Computed values

## Sc2Pt2Ga, (100) slab, ≈8-Å-thick layer with the outermost Ga substituted by Al, indices in the ordered crystal's lattice basis
HSE06 hybrid DFT results
density of states within about 0.2 eV of the Fermi energy: 0.532 states/eV per atom

## WMo in Cmme, (010) surface, 6.7 Å film
optB88-vdW results
density of states within about 0.2 eV of the Fermi energy: 0.982 states/eV per atom

## HfZr4C4 in I4/m, (101)-oriented surface, 11.8 Å thick film
r2SCAN meta-GGA results
density of states within about 0.2 eV of the Fermi energy: 0.378 states/eV per atom

## VNi2Ge, (010) slab, ≈8-Å-thick layer with the outermost Ni substituted by Pd, indices in the ordered crystal's lattice basis
LDA (VWN) results
density of states within about 0.2 eV of the Fermi energy: 0.773 states/eV per atom

## YScTe in P4/nmm, (100)-oriented surface, 10.5 Å thick film
GGA-PBEsol results
density of states within about 0.2 eV of the Fermi energy: 0.926 states/eV per atom

## HfAgGe2 in P4/nmm, (100)-oriented surface, 7.7 Å thick film
r2SCAN meta-GGA results
density of states within about 0.2 eV of the Fermi energy: 0.507 states/eV per atom

## Ga2Al in P4/mmm, (001) surface, 18.4 Å film
r²SCAN+D3(BJ) results
density of states within about 0.2 eV of the Fermi energy: 0.325 states/eV per atom

## Pd3Ag2Sn in P2/m, (001) surface, 20.8 Å film
optPBE-vdW results
density of states within about 0.2 eV of the Fermi energy: 0.339 states/eV per atom

## TiRuCoGe in F-43m
GGA-PBEsol results
density of states within about 0.2 eV of the Fermi energy: 0.508 states/eV per atom
average electron speed at the Fermi level: 2.468 10⁵ m/s
spin polarisation near the Fermi level: 81.43 %
G_VRH: 68.28 GPa
isotropic Young's modulus in the Voigt–Reuss–Hill (VRH) scheme: 186.1 GPa
second-order elastic constant C11: 276.9 GPa

## Ti3MoRh2 in P4/mmm, (110)-oriented surface, 4.4 Å thick film
HSE06 hybrid DFT results
remark: doubtful
density of states within about 0.2 eV of the Fermi energy: 0.765 states/eV per atom

## ScZr2Zn6, (10-10) slab, film thickness ca. 13 Å, Miller–Bravais indices {11-20} in the hexagonal parent, Mg substitution at the outermost Zn positions
DFT-LDA results
density of states within about 0.2 eV of the Fermi energy: 0.871 states/eV per atom

## NbTe3 in Cmcm, nanosheet, 1-layer
HSE06+D3(BJ) results
density of states within about 0.2 eV of the Fermi energy: 0.296 states/eV per atom

## CoNiCu4 in Cm, (010) surface, 6.1 Å film
DFT-LDA results
density of states within about 0.2 eV of the Fermi energy: 0.899 states/eV per atom
spin polarisation near the Fermi level: -57.93 %
maximum site-projected spin moment: 1.670 μB

## Ag2Cu3 in P4/mmm, (110)-oriented surface, 7.9 Å thick film
r2SCAN meta-GGA results
remark: doubtful
density of states within about 0.2 eV of the Fermi energy: 0.345 states/eV per atom

## Ca6Zn5Ga in Cmmm, (010)-oriented surface, 22.9 Å thick film
vdW-DF results
density of states within about 0.2 eV of the Fermi energy: 0.662 states/eV per atom

## RhNi3 in I4/mmm
r2SCAN meta-GGA results
density of states within about 0.2 eV of the Fermi energy: 1.045 states/eV per atom
average electron speed at the Fermi level: 2.951 10⁵ m/s
spin polarisation near the Fermi level: -65.44 %
maximum site-projected spin moment: 0.856 μB

## RhNi3Al4 in P4/mmm, (110)-oriented surface, 10.2 Å thick film
BLYP results
density of states within about 0.2 eV of the Fermi energy: 0.498 states/eV per atom

## VGe in P213
rMS-RPBEl results
density of states within about 0.2 eV of the Fermi energy: 0.511 states/eV per atom

## YZn2Ge2 in Cmcm
mBEEF results
density of states within about 0.2 eV of the Fermi energy: 0.276 states/eV per atom

## Zr3Ti2Ag in P4/mmm, (110)-oriented surface, 6.5 Å thick film
r²SCAN+SOC results
remark: doubtful
density of states within about 0.2 eV of the Fermi energy: 1.408 states/eV per atom

## Ti6RuFe in I4/mmm, (100)-oriented surface, 10.6 Å thick film
N12 results
density of states within about 0.2 eV of the Fermi energy: 1.240 states/eV per atom

## Ru6Al5P in Immm, (001)-oriented surface, 12.5 Å thick film
HSE06 hybrid DFT results
density of states within about 0.2 eV of the Fermi energy: 0.491 states/eV per atom

## PdNi4Cu4 in I4/mmm, (001) surface, 3.5 Å film
r²SCAN+rVV10 results
remark: doubtful
density of states within about 0.2 eV of the Fermi energy: 0.553 states/eV per atom
spin polarisation near the Fermi level: -33.72 %

## WMoGe2Si2 in P4/mmm, (110) surface, 4.6 Å film
HSE06 hybrid DFT results
density of states within about 0.2 eV of the Fermi energy: 0.589 states/eV per atom